Computed values

At the r²SCAN level, CoPt6Sn in P4/mmm shows a density of states within about 0.2 eV of the Fermi level of 0.694 states/eV per atom, a spin polarisation near the Fermi level of -8.91 % and a largest spin moment on one atom of 2.440 μB.
At the rVV10 level, Mg5Pd4Pt in P4/mmm (remark: doubtful) shows a density of states within about 0.2 eV of the Fermi level of 0.278 states/eV per atom.
At the LAK level, Zr5S4 in I4/m (+1.5% biaxial strain in the (001) plane) shows a density of states within about 0.2 eV of the Fermi level of 0.684 states/eV per atom.
According to HSE03, Hf<sub>3</sub>Cr<sub>2</sub>In<sub>3</sub> in #71 (remark: not the ground state) has a density of states within about 0.2 eV of the Fermi level of 0.597 states/eV per atom, a spin polarisation near the Fermi level of -10.57 % and a largest spin moment on one atom of 3.673 μB.
At the GGA-PBEsol level, ordered Hg<sub>0.6</sub>Cd<sub>0.4</sub>Te in #166 (remark: doubtful: the k-mesh, or the interpolation on it, may be too coarse) shows a density of states within about 0.2 eV of the Fermi level of 0.505 states/eV per atom.
According to GGA-PBEsol, MgNi2 in Fd-3m has a density of states within about 0.2 eV of the Fermi level of 0.956 states/eV per atom, a shear modulus (Hill average) of 72.85 GPa, a Young's modulus (Hill average) of 186.5 GPa, an elastic constant C11 of 217.7 GPa, an elastic constant C12 of 102.9 GPa and an elastic constant C44 of 85.43 GPa.
At the MVS level, LaTeSe₂O in P4/nmm (+1.5% isotropic strain within the (001) plane) shows a density of states within about 0.2 eV of the Fermi level of 0.163 states/eV per atom.
At the LDA level, Nb3Cr3Ge2 in R32 shows a density of states within about 0.2 eV of the Fermi level of 0.541 states/eV per atom.
According to mBEEF, ScPt<sub>2</sub>Ga in #63 has a density of states within about 0.2 eV of the Fermi level of 0.443 states/eV per atom.
At the revTPSS level, Rb2CuMnCl6 in P-3m1 shows a density of states within about 0.2 eV of the Fermi level of 0.770 states/eV per atom, a spin polarisation near the Fermi level of -14.35 % and a largest spin moment on one atom of 4.157 μB.
At the GGA-PBEsol level, ZrPtAl in P-62m (-1% uniaxial strain along [1-100]) (remark: doubtful: the average over energy may be far from the value at the Fermi level itself, and can even change the other way) shows a density of states within about 0.2 eV of the Fermi level of 0.639 states/eV per atom.
According to AM05, Nb<sub>3</sub>WCo<sub>2</sub>Ge<sub>3</sub> in #38 has a density of states within about 0.2 eV of the Fermi level of 0.784 states/eV per atom and a largest spin moment on one atom of 0.000 μB.
At the HSE level, Ru<sub>2</sub>NiAl<sub>4</sub> in #166 shows a density of states within about 0.2 eV of the Fermi level of 0.252 states/eV per atom.
According to v2-sregTM, Pd<sub>3</sub>S in #63 (uniaxially strained by +3% along [100]) has a density of states within about 0.2 eV of the Fermi level of 0.415 states/eV per atom.
According to vdW-DF, PtCu<sub>5</sub> in #12 has a density of states within about 0.2 eV of the Fermi level of 0.303 states/eV per atom.
At the mBEEF level, MgTi3Ir2NiIn2 in Amm2 shows a density of states within about 0.2 eV of the Fermi level of 0.481 states/eV per atom.
At the GGA-PBEsol level, LaCu<sub>2</sub>Ga<sub>2</sub> in #129 shows a density of states within about 0.2 eV of the Fermi level of 0.666 states/eV per atom.
At the r²SCAN level, MnB4 in Pnnm (+0.75% uniaxial strain along [100]) shows a density of states within about 0.2 eV of the Fermi level of 0.115 states/eV per atom, a spin polarisation near the Fermi level of -20.06 %, a largest spin moment on one atom of 0.707 μB, an energy relative to the unstrained cell of 0.617 meV/atom and a uniaxial stress, positive in tension of 3.858 GPa.
According to GGA-PBEsol, Ca<sub>2</sub>MgAg<sub>4</sub>In<sub>3</sub> in #115 has a density of states within about 0.2 eV of the Fermi level of 0.526 states/eV per atom.
At the rVV10 level, CuAgIrBr<sub>6</sub> in #146 (ε<sub>biax</sub> = -2.4% in the (0001) plane) shows a density of states within about 0.2 eV of the Fermi level of 0.866 states/eV per atom, an energy relative to the unstrained cell of 6.880 meV/atom and a mean in-plane stress, positive in tension of -1.829 GPa.
At the GGA-PBEsol level, WAlO<sub>4</sub> in #65 (uniaxially strained by +1.5% along [010]) shows a density of states within about 0.2 eV of the Fermi level of 0.224 states/eV per atom, an energy relative to the unstrained cell of 2.511 meV/atom and a uniaxial stress, positive in tension of 5.286 GPa.
At the GGA-PBEsol level, Sc<sub>4</sub>Ga<sub>3</sub>Ge in #25 shows a density of states within about 0.2 eV of the Fermi level of 0.793 states/eV per atom.
According to TM, HfTiVTe<sub>6</sub> in #156 has a density of states within about 0.2 eV of the Fermi level of 0.556 states/eV per atom, a spin polarisation near the Fermi level of 43.82 % and a largest spin moment on one atom of 1.476 μB.
According to OFR2, YCo<sub>2</sub>NiGa<sub>4</sub> in #166 has a density of states within about 0.2 eV of the Fermi level of 0.556 states/eV per atom.
At the r²SCAN level, FeCo<sub>2</sub>Al<sub>4</sub> in #139 (remark: doubtful) shows a density of states within about 0.2 eV of the Fermi level of 0.222 states/eV per atom, a spin polarisation near the Fermi level of -39.21 %, a shear modulus (Hill average) of 103.7 GPa, a Young's modulus (Hill average) of 247.1 GPa, an elastic constant C11 of 259.2 GPa and an elastic constant C12 of 70.08 GPa.
According to MN12-SX, Hf<sub>2</sub>NbMo<sub>3</sub> in #166 (ε<sub>biax</sub> = +2% in the (0001) plane) has a density of states within about 0.2 eV of the Fermi level of 0.424 states/eV per atom.
At the GGA-PBEsol level, CoCu<sub>2</sub> in #164 (ε<sub>biax</sub> = +3% in the (0001) plane) shows a density of states within about 0.2 eV of the Fermi level of 0.826 states/eV per atom, a mean Fermi velocity of 3.751 10⁵ m/s, a spin polarisation near the Fermi level of -58.67 %, a largest spin moment on one atom of 1.555 μB, a magnetocrystalline anisotropy (positive for an easy axis) of 0.028 meV/atom and a magnetocrystalline anisotropy per volume (positive for an easy axis) of 0.390 MJ/m³.
At the TM level, NiAgPd<sub>2</sub>In<sub>2</sub> in #156 (ε<sub>biax</sub> = +2% in the (11-20) plane, all other strains zero) shows a density of states within about 0.2 eV of the Fermi level of 0.469 states/eV per atom.
According to BEEF-vdW, HfZr3Ni2Ge2Si2 in Cm (-1.5% biaxial strain in the (010) plane) (remark: doubtful: the average over energy may be far from the value at the Fermi level itself, and can even change the other way) has a density of states within about 0.2 eV of the Fermi level of 0.550 states/eV per atom.
According to HSE, HfTi<sub>3</sub>C<sub>3</sub>Si in #160 (uniaxially strained by -0.5% along [0001]) has a density of states within about 0.2 eV of the Fermi level of 0.230 states/eV per atom, an energy relative to the unstrained cell of 0.306 meV/atom and a uniaxial stress, positive in tension of -1.636 GPa.
At the r²SCAN level, IrPtAg<sub>3</sub>Al<sub>5</sub> in #99 shows a density of states within about 0.2 eV of the Fermi level of 0.275 states/eV per atom.
According to r²SCAN, LaCuGe in #187 has a density of states within about 0.2 eV of the Fermi level of 0.548 states/eV per atom and a mean Fermi velocity of 2.507 10⁵ m/s.